First-principles data

Formula	Symmetry	System	Method	γ_surf [J m⁻²]
Sc2C	P-3m1	(01-12) surface	r2SCAN+rVV10	1.40